{"compound": "reaction Hf(N(CH3)2)CpN* → HfCpN* + N(CH3)2* on Hf/N-terminated HfN(100)", "method": "rev-vdW-DF2", "remark": "this method puts whole depositions too far uphill", "energy change of the surface reaction, each species adsorbed on its own [eV]": 0.96}
{"compound": "non-crystalline In-Zn oxide of metal composition In:Zn = 1:2", "system": "Zn atom (bonded to 4 O at 1.87 to 2.09 Å), pristine, quenched model 6", "method": "r²SCAN with semicore states", "remark": "such values missed their lab check; a learned potential made the glass", "C_Q(⁶⁷Zn) [MHz]": 26.9}
{"compound": "reaction Ti(N(CH3)2)3(Cp)* → Ti(N(CH3)2)3* + (Cp)* on Si-terminated C54-TiSi2(111) precovered with 8.8 Si per nm²", "system": "supercell area of 1.82 nm²", "method": "optB88-vdW//rev-vdW-DF2", "remark": "the same calculation in rev-vdW-DF2 missed its lab check on clean surfaces' barriers; the search may have missed a lower arrangement of the layer", "activation energy from the adsorbed reactant [eV]": 1.26, "apparent activation barrier, referenced to the gas-phase reactant [eV]": -0.33, "change in apparent activation energy relative to the clean surface, both measured from the gas phase [eV]": -0.12}
{"compound": "bare β-Si3N4(0001)", "system": "surface Si atom (bonded to 3 N, and to N of the adsorbate; 0.3 Å below the adsorbate-free surface's top heavy atom) beside intact adsorbed N2H4, coverage 0.67 per nm²", "method": "r²SCAN ΔSCF on r²SCAN+rVV10 geometries", "remark": "its lab check passed, but had no case like this; the surface is metastable, as it has a lower form", "Si 2p3/2 BE (vs. E_vac of the adsorbate-free surface, one-point calibration to experiment) [eV]": 106.82, "E_B(Si 2p3/2) − E_B(substrate Si 2p3/2) [eV]": 0.01, "initial-state component of the Si 2p3/2 binding energy shift with respect to the substrate line [eV]": -0.07, "Si 2p3/2 XPS shift due to final-state effects, measured from the substrate's own peak [eV]": 0.08}
{"compound": "interstitial F at the coincidence interface of tetragonal MoSi2(110) with two sheets of graphene", "system": "one solute atom per 0.71 nm², matched at 4:13 surface cells, rotated by 13.9°, graphene strained by 2.1% and 1.8%", "method": "RPBE+D4", "remark": "the same calculation in r2SCAN missed its lab check; an idealized interface, with no sites tried inside the graphene", "Rice-Wang work-of-separation change ΔW_sep per segregated atom ending up on the exposed graphene (positive if strengthening) [eV]": 2.01}
{"compound": "reaction of adsorbed (CH3)3CNH2 with adsorbed O to give adsorbed CH3C(CH2)(CH3)NH2 and adsorbed OH on Mo(110) pre-covered with 10.7 O atoms per nm²", "system": "supercell area of 1.12 nm²", "method": "harmonic transition-state theory on optB88-vdW//rev-vdW-DF2", "remark": "the same calculation in rev-vdW-DF2 missed its lab check on clean surfaces' barriers; the layer has a lower arrangement that the search missed; the layer rearranges into a higher form than its reference, and a lower one may exist; may be too fast, as any rise to the separated fragments isn't counted", "log10 k_fwd (s⁻¹ per site, unit coverages) at 200 °C": -3.8, "log10 k_fwd (s⁻¹ per site, unit coverages) at 300 °C": -1.0, "log10 k_fwd (s⁻¹ per site, unit coverages) at 400 °C": 0.9}
{"compound": "overlayer of OH on Al-terminated NiAl(100)", "system": "supercell area of 1.0 nm²", "method": "optB88-vdW//rev-vdW-DF2", "remark": "not checked against measurements", "average formation energy per adsorbate with respect to H2O and H2 gases, 14.1 adsorbates/nm² [eV]": -1.73}
{"compound": "H-terminated Ge(100)-(2×1) (one H per dimer atom)", "system": "etch step (*Ge)GeI3 → *GeI + GeI2(g) (GeI2 leaving; once the site has reacted with 2 HI), cell area 1.28 nm²", "method": "r²SCAN+rVV10", "remark": "this method missed its lab check on barriers", "E_a [eV]": 0.59, "effective barrier (largest energy rise from an earlier to a later state along the pathway, including desorption) [eV]": 1.01}
{"compound": "decomposition of chemisorbed or physisorbed CH2NH to surface-bound CH2N and H on Co/Si-terminated CoSi2(110)", "method": "optB88-vdW//rev-vdW-DF2", "remark": "not checked against measurements", "energy change of the surface reaction, each species adsorbed on its own [eV]": 0.41}
{"compound": "hydroxylated monoclinic HfO2(-111), with 2.3 terminal OH and 2.3 bridging OH per nm²", "system": "F atom (bonded to S; 2.4 Å above the adsorbate-free surface's top heavy atom; one of 2 alike) of intact adsorbed SF4, coverage 0.76 per nm²", "method": "HSE06 ΔSCF on r²SCAN+rVV10 geometries", "remark": "not checked against measurements; partly dissociated, with a bond stretched by over 18%; at best metastable, as a reacted form is lower", "core-level F 1s binding-energy shift relative to F bonded to S in gaseous SF4, a mean over 2 such atoms [eV]": -0.92}
{"compound": "4H-carborundum", "system": "As-B pair (As_Si–B_C), 4H polytype, charge +1, spin 1/2, on the quasi-cubic site of C and the quasi-cubic site of Si, about C1 symmetry, nucleus: Si with 3 C at 1.87 to 1.91 Å and 1 B at 1.98 Å, 1.98 Å from the atom with the most spin", "method": "r²SCAN on HSE06 geometries", "remark": "probably depends on the cell's size", "local spin population from Voronoi analysis [electrons]": 0.041}
{"compound": "amorphous Ga-Zn oxide (Ga:Zn = 1:2)", "system": "O atom (bonded to 4 Zn; 3.83 Å from the defect) at an O vacancy holding one H (charge -1; as H on metal; the missing O was bonded to 3 Ga; nearest metals Ga at 1.5 Å, Ga at 1.9 Å, Ga at 2.0 Å, Zn at 2.5 Å and Zn at 3.4 Å)", "method": "HSE06 on r²SCAN geometries", "remark": "such values missed their lab check; a learned potential made the glass; it may ionize in a larger cell; metals trap two of the electrons, and in HSE06 such forms are almost never as stable as charge +1", "electric quadrupole coupling constant C_Q of the O-17 nucleus [MHz]": -0.72}
{"compound": "short-circuited RuAl(110)/Hf0.5Zr0.5O2(001)/RuAl(110) capacitor with a ferroelectric Pca2_1 film", "system": "8 cation planes thick, ordered alloy, CsCl-type RuAl strained to fit the film, abrupt single-domain model, polarization counted from cubic fluorite, with 1/2 O added for each outermost cation at its top interface, at the bottom electrode", "method": "RPBE on r²SCAN+rVV10 geometries", "remark": "the same calculation in r2SCAN+rVV10 missed its lab check; includes any change in the interface's bonding", "Φ_n(P away from electrode) − Φ_n(P toward electrode) [eV]": -0.09}
{"compound": "V_O near the interfaces of SiO2 on the two polar faces of 4H-SiC", "system": "0.7 Å into the amorphous SiO2 from interface 2, the C face (000-1) of 4H-SiC against SiO2", "method": "HISS", "remark": "one site in one model; one charge is only metastable; the same calculation in HSE06 missed its lab check", "position of the +1/0 charge transition level relative to the valence-band maximum of 4H-SiC [eV]": -0.26, "position of the 0/-1 charge transition level relative to the valence-band maximum of 4H-SiC [eV]": 4.42}
{"compound": "adsorbate-free Al (111) facet", "system": "Cl atom (bonded to Mo, and to Al of the surface; one of 4 alike) of intact adsorbed MoCl5, surface coverage 0.91 nm⁻²", "method": "r²SCAN on r²SCAN+rVV10 geometries", "remark": "may be in another magnetic state", "initial-state Bader charge of Cl (no core hole) [e]": -0.75, "final-state Bader charge of Cl, including the core-hole charge [e]": -0.10, "number of electrons gained by the adsorbate on core-hole formation from Bader analysis, which overestimates the charge transfer": 0.48}
{"compound": "bare In0.5Ga0.5As (110) substrate", "system": "O atom (in O2; bonded to O, and to Ga of the surface) of reacted O3 (split into O2 (on As and Ga) and O (on As and Ga)), surface coverage 0.69 nm⁻²", "method": "PBEsol ΔSCF on r²SCAN+rVV10 geometries", "remark": "not checked against measurements; the alloy is an ordered stand-in; other products may be lower; less sure, as electrons probably drifted into a level that the hole pulls down", "core-level O 1s binding-energy shift relative to O bonded to 2 O in gaseous O3 [eV]": -11.24}
{"compound": "amorphous In-Ga-Zn-O (In:Ga:Zn = 1:3:6)", "system": "In atom (bonded to 5 O at 2.10 to 2.17 Å), pristine, quenched model 6", "method": "r²SCAN with semicore states", "remark": "such values missed their lab check, which had only other elements; a learned potential made the glass", "¹¹⁵In nuclear quadrupole coupling constant (C_Q) [MHz]": 163}
{"compound": "alpha-Al2O3", "space_group": "R-3c", "system": "C on Al's site next to a vacancy of O, net spin 2 μB at charge -1 and 1 μB at charge -2", "method": "HISS", "remark": "the same atoms are lower as another defect; it has rearranged away from the named sites; such barriers missed their lab check, and real ones can be far lower", "classical barrier for electron capture at charge state -1 (configuration-coordinate diagram) [eV]": 0.70, "electron capture barrier from Marcus theory (initial charge state -1) [eV]": 0.66, "classical activation energy for hole capture at charge -2, from the CC diagram [eV]": 1.87, "activation barrier for capture of a hole at charge -2, Marcus model [eV]": 1.53}
{"compound": "V_S–N pair near the amorphous SiO2/1L MoS2 heterointerface", "system": "defect depth 1.5 Å from interface 1, host monolayer MoS2", "method": "HSE06+D3(BJ)", "remark": "one site in one model; this method missed its lab check", "isotropic HFCC (14N) of the atom with the largest spin population, charge state 0 [MHz]": 37.1}
{"compound": "amorphous In-Ga-Zn-O (In:Ga:Zn = 3:2:1)", "system": "In atom (bonded to 6 O at 2.06 to 2.41 Å) (the higher in coupling of 2 such), pristine, quenched model 4", "method": "r²SCAN with semicore states", "remark": "such values missed their lab check, which had only other elements; a learned potential made the glass", "¹¹⁵In nuclear quadrupole coupling constant (C_Q) [MHz]": 250}
{"compound": "tetragonal germanium oxide", "system": "Ag incorporated on the Ge sublattice, charge 0, spin 1/2, about D2h symmetry, nucleus: Ge with 6 O at 1.86 to 1.92 Å, 2.92 Å from the atom with the most spin, mean of 2 alike", "method": "DD-PBE0 on HSE06 geometries", "remark": "the isotropic part lacks core polarization", "isotropic ⁷³Ge hyperfine constant [MHz]": 2.15, "⁷³Ge anisotropic hf coupling A_aniso (A∥ = A_iso + 2A_aniso) [MHz]": -0.06}
{"compound": "non-crystalline Ga-Zn oxide of metal composition Ga:Zn = 1:5", "system": "Zn atom (neighbours O at 1.91, 1.92 and 1.98 Å; nearest metal Zn at 2.60 Å; 1.93 Å from the defect) at an O vacancy holding one H (charge 0; as H on metal; the missing O was bonded to 4 Zn; nearest metals Zn at 1.9 Å, Zn at 1.9 Å, Zn at 2.2 Å, Zn at 2.7 Å and Zn at 2.9 Å)", "method": "r2SCAN meta-GGA", "remark": "a learned potential made the glass; it may ionize in a larger cell; this form is never the stable one in HSE06", "integrated s spin density within the atom's PAW sphere [electrons]": 0.048, "p-orbital spin population in the atom's PAW sphere [electrons]": 0.045, "atomic d spin population ρ_d within the PAW radius [electrons]": 0.013}
{"compound": "rutile-structured TiO2 with 2 lanthanum substituted for titanium and 1 missing oxygen atom per 8 formula units", "system": "(101) film strained to lattice-match MoO2, minimum-energy configuration among those sampled, P1 space group, ideal rutile coordinate system", "method": "r²SCAN+rVV10", "remark": "not checked against measurements; the rutile cell is probably only metastable; the rutile cell is partly reconstructed; for one orientation of the dopants; the film keeps a shear from its dopants' order", "a-axis length [Å]": 4.931, "lattice parameter b [Å]": 4.862, "c [Å]": 3.180}
{"compound": "gas-phase protolysis TaH3Cp2 + HI → TaH2Cp2I + H2", "method": "PBE0-D3(BJ)//ωB97X-D3(BJ)", "remark": "the same calculation in ωB97M-V missed its lab check on activation energies", "activation enthalpy ΔH‡ at 298 K for the singlet pathway from isolated reactants [kJ mol⁻¹]": 40.7}
{"compound": "ruthenium monosilicide (RuSi)", "space_group": "No. 221", "system": "vacancy-assisted Cd migration, Ru sublattice, paired with V_Ru, rich limits at the elemental references or the onset of spontaneous vacancy formation, other compounds not considered", "method": "optB86b-vdW on r²SCAN geometries", "remark": "the same calculation in r2SCAN missed its lab check; may not be converged with the cell's size; diffusion in real samples may be far faster", "activation energy for diffusion including vacancy formation in the ruthenium-rich limit [eV]": 4.43, "activation energy for diffusion including vacancy formation in the silicon-rich limit [eV]": 3.83}
{"compound": "HfO2 in the polar orthorhombic (Pca2₁) phase with anion-site N (3.12%) and compensating vacancies on 1.56% of the O sites", "system": "(001)-oriented film under -2% in-plane biaxial strain, Hf32O61N2 cell, homogeneous polarization reversal in which the polar layers become spacers and the spacers become polar", "method": "r2SCAN meta-GGA", "remark": "not checked against measurements", "energy barrier to polarisation reversal, ΔE_b [meV per formula unit]": 87.3, "energy offset of the reversed-polarization state from the starting state, without dopant migration [meV per formula unit]": 38.9, "spontaneous polarization P_s (half the switched charge along c) [μC/cm²]": 56.3}
{"compound": "hydrogen interstitial in a-SnO2", "system": "structure 2, 156 atoms per cell", "method": "HSE06 hybrid DFT", "remark": "a learned potential made the glass; the activation energy is too high, to judge by measurements on In-Ga-Zn oxides", "effective long-range hopping barrier with the deepest site as energy zero, charge +1 [eV]": 1.63}
{"compound": "Nb(CH3)3Cl2* dissociation to Nb(CH2)(CH3)2Cl2* + H* over Si-precovered, Si-terminated NbSi2(10-12) (13.7 adatoms/nm²)", "system": "supercell area of 1.53 nm²", "method": "harmonic transition-state theory on rev-vdW-DF2", "remark": "this method missed its lab check on clean surfaces' barriers; an adsorbed state may be short-lived; a ligand has nearly left the adsorbed molecule; the layer has a lower arrangement that the search missed; may be too fast, as any rise to the separated fragments isn't counted", "200 °C forward rate constant, log10(k/s⁻¹)": 0.9, "300 °C forward rate constant, log10(k/s⁻¹)": 3.0, "400 °C forward rate constant, log10(k/s⁻¹)": 4.5}
{"compound": "bare Cu(100)", "system": "Si atom (in H8NSi3; bonded to 2 H and N, and to 4 Cu of the surface) of reacted trisilylamine (split into H8NSi3 (on Cu) and H (on Cu)), coverage 0.99 per nm²", "method": "r²SCAN+rVV10", "remark": "other products may be lower", "min. Si-H bond distance [Å]": 1.49, "distance from Si to its farthest bonded H neighbor [Å]": 1.60, "Si–N bond length [Å]": 1.84, "shortest Si–Cu_surf bond distance [Å]": 2.41, "d_max(Si–Cu_surf) [Å]": 2.55, "height along the surface normal, measured from the adsorbate-free slab's topmost heavy atom [Å]": 1.8}
{"compound": "bare WC(0001), ending in W", "system": "ordered monolayer of the thiol C10H5F17S (R-SH → RS* + ½ H2, R = 1H,1H,2H,2H-perfluorodecyl), 3.42 molecules per nm², 1 per cell", "method": "BEEF-vdW on rev-vdW-DF2 geometries", "remark": "not checked against measurements", "average reaction energy per adsorbate (uncoated surface and gas as reference, negative = favourable) [eV]": -2.92, "work function Φ of the uncoated substrate [eV]": 5.09}
{"compound": "MoO2Cl2 adsorbed on fluorinated MgO(111), with 13.1 bridging F per nm²", "system": "coverage 1.09 per nm², intact", "method": "ωB97M-V//r²SCAN+rVV10", "remark": "not checked against measurements", "adsorption energy (negative if bound) [eV]": -0.37}
{"compound": "Mo diffusion in bulk Ir", "method": "DFT (PBEsol)", "remark": "the same calculation in r2SCAN missed its lab check", "Mo–V pair migration energy (Ir sites) [eV]": 3.12}